{"compound": "InPd2Ti", "space_group": "No. 225", "method": "DFT-LDA", "average DOS within approximately ±0.2 eV of the Fermi level [states/eV per atom]": 0.812, "avg. Fermi velocity v_F [10⁵ m/s]": 2.982, "Hill-averaged shear modulus G_H [GPa]": 30.89, "VRH Young's modulus [GPa]": 87.64, "C11 [GPa]": 188.1, "C12 [GPa]": 175.2}
{"compound": "Pt2Fe7", "space_group": "P-31m", "method": "LAK", "average DOS within approximately ±0.2 eV of the Fermi level [states/eV per atom]": 0.446, "spin polarization P close to the Fermi level [%]": -45.04, "highest spin moment of any atom [Bohr magnetons]": 3.055}
{"compound": "elemental gallium-III", "space_group": "No. 139", "method": "r2SCAN+SOC", "average DOS within approximately ±0.2 eV of the Fermi level [states/eV per atom]": 0.333, "avg. Fermi velocity v_F [10⁵ m/s]": 18.22, "Drude plasma energy ħω_p averaged over directions [eV]": 12.99, "bare in-plane plasma frequency ω_p,ab [eV]": 12.68, "bare c-axis plasma frequency ω_p,c [eV]": 13.58, "product of resistivity and electron mean free path, averaged over directions [10⁻¹⁶ Ω m²]": 5.448}
{"compound": "CuAgNiCo", "space_group": "No. 25", "method": "GGA-PBEsol", "average DOS within approximately ±0.2 eV of the Fermi level [states/eV per atom]": 1.133, "avg. Fermi velocity v_F [10⁵ m/s]": 2.432, "spin polarization P close to the Fermi level [%]": -64.41, "Hill-averaged shear modulus G_H [GPa]": 58.05, "VRH Young's modulus [GPa]": 156.6, "highest spin moment of any atom [Bohr magnetons]": 1.708}
{"compound": "Pt5Mg", "space_group": "No. 65", "system": "+0.75% uniaxial strain along [100]", "method": "r2SCAN+SOC", "average DOS within approximately ±0.2 eV of the Fermi level [states/eV per atom]": 0.757}
{"compound": "ZnSnBaSb2", "space_group": "No. 36", "method": "vdW-DF3-opt2", "average DOS within approximately ±0.2 eV of the Fermi level [states/eV per atom]": 0.129}
{"compound": "HfTaGaC", "space_group": "P-3m1", "method": "AM05", "average DOS within approximately ±0.2 eV of the Fermi level [states/eV per atom]": 0.279}
{"compound": "ZnAuPdCa", "space_group": "No. 160", "system": "on the lattice of CaPdCuZn", "method": "GGA-PBEsol", "average DOS within approximately ±0.2 eV of the Fermi level [states/eV per atom]": 0.353, "avg. Fermi velocity v_F [10⁵ m/s]": 7.674, "Drude plasma energy ħω_p averaged over directions [eV]": 5.856, "bare in-plane plasma frequency ω_p,ab [eV]": 6.382, "bare c-axis plasma frequency ω_p,c [eV]": 4.628, "product of resistivity and electron mean free path, averaged over directions [10⁻¹⁶ Ω m²]": 12.57}